Simulation summary

Task: estimate the OFR2 result for Ti2BiAs in P63/mmc.
Answer: net magnetic moment 0.00 μB per atom

Q: What does DFT (r2SCAN) give for Li₃LaAs₂ in P3̄m1 (elements: metals)?
A: The energy of the cheapest swap of two unlike atoms is 2.47 eV.

Q: What does r2SCAN+rVV10 give for Hg4Cd5Se4S5 in C222?
A: The shear modulus is 14 GPa and the Young's modulus is 39 GPa.

Q: What does DFT (r2SCAN) give for Hf₂MnCo₃ in R3̄m?
A: The shear modulus is 78 GPa and the Young's modulus is 202 GPa.

Q: What does DFT (r2SCAN) give for KLa₂Te₃ in P3̄m1?
A: The formation energy is -1.78 eV per atom.

Task: estimate the DFT (r2SCAN) result for Na2HfP2 in P-3m1.
Answer: mean surface energy of the equilibrium shape 0.26 J/m², share of the equilibrium shape on its main form of face 57 %, flatness of the equilibrium shape 2.8, elongation of the equilibrium shape 1, sphericity of the equilibrium shape 0.75 and formation energy of a 5 nm particle -0.723 eV per atom

Q: What does DFT (r2SCAN) give for a (001)-oriented surface of MoO(PO₄) in P4/n?
A: The ionization potential is 6.33 eV.

Q: What does r2SCAN0 give for LiBa₃₅O₃₆ in P3m1?
A: The formation energy is -2.67 eV per atom.